DFT results

| Compound | Case | Method | Remark | Result |
|---|---|---|---|---|
| layered hexagonal phase of Al$_{0.67}$Sc$_{0.33}$N containing zinc at 4.17% and hafnium at 4.17% of the cation sites, constrained to stay flat | stress-free, Al$_{28}$Sc$_{16}$Hf$_2$Zn$_2$N$_{48}$ SQS supercell, one configuration | DFT-PBEsol | not checked against measurements | lattice parameter a 3.456 angstrom; c-axis lattice parameter 4.314 angstrom |
| zinc blende GaN co-doped with 25% Sr and 25% Ge on the cation sites | stress-free, Ga$_{24}$Sr$_{12}$Ge$_{12}$N$_{48}$ SQS supercell, one configuration | DFT (LDA) | not checked against measurements | lattice parameter a 4.696 angstrom |